## VSn<sub>3</sub>Se<sub>8</sub> (space group P-3m1)
BEEF-vdW results
net magnetic moment: 0.11 μB/atom

## CaPdPtAu<sub>4</sub> (space group I-4m2)
r²SCAN results
formation energy: -0.44 eV/atom